Computed values

Crystal & Space group & Theory & Result \\
\hline
LiYC2N4 & No. 60 & r²SCAN & 11 component of the elastic stiffness tensor in Voigt notation 218 GPa; 12 component of the elastic stiffness tensor in Voigt notation 20.9 GPa; 13 component of the elastic stiffness tensor in Voigt notation 21.8 GPa; 22 component of the elastic stiffness tensor in Voigt notation 33.5 GPa; 23 component of the elastic stiffness tensor in Voigt notation 19.8 GPa; 33 component of the elastic stiffness tensor in Voigt notation 69.7 GPa \\
AlTiGe & No. 63 & r²SCAN & 11 component of the elastic stiffness tensor in Voigt notation 212 GPa; 12 component of the elastic stiffness tensor in Voigt notation 60.9 GPa; 13 component of the elastic stiffness tensor in Voigt notation 117 GPa; 22 component of the elastic stiffness tensor in Voigt notation 202 GPa; 23 component of the elastic stiffness tensor in Voigt notation 34.7 GPa; 33 component of the elastic stiffness tensor in Voigt notation 242 GPa \\
Y2MgPt2 & P4/mbm & r²SCAN & 11 component of the elastic stiffness tensor in Voigt notation 120 GPa; 12 component of the elastic stiffness tensor in Voigt notation 80.6 GPa; 13 component of the elastic stiffness tensor in Voigt notation 84.6 GPa; 33 component of the elastic stiffness tensor in Voigt notation 134 GPa; 44 component of the elastic stiffness tensor in Voigt notation 39.4 GPa; 66 component of the elastic stiffness tensor in Voigt notation 42.7 GPa \\
SrCu2Al5 & Immm & r²SCAN & 11 component of the elastic stiffness tensor in Voigt notation 168 GPa; 12 component of the elastic stiffness tensor in Voigt notation 49.7 GPa; 13 component of the elastic stiffness tensor in Voigt notation 28.6 GPa; 22 component of the elastic stiffness tensor in Voigt notation 174 GPa; 23 component of the elastic stiffness tensor in Voigt notation 41.9 GPa; 33 component of the elastic stiffness tensor in Voigt notation 160 GPa \\